{"compound": "triclinic AuCoF₆", "space_group": "P1̄", "system": "two-dimensional structure, 3 layers thick", "method": "PBEsol+DMFT", "largest long-lived d-shell local moment in the paramagnetic state [Bohr magnetons]": 3.776, "max. d-shell μ_inst [Bohr magnetons]": 3.805}